Formula  Space group  Method  ΔE_mix vs. R3m In4GaP3As2 and R3m Al4GaP3As2 [meV atom⁻¹]
AlIn3GaP3As2  Pm, No. 6  DFT-PBEsol  7.071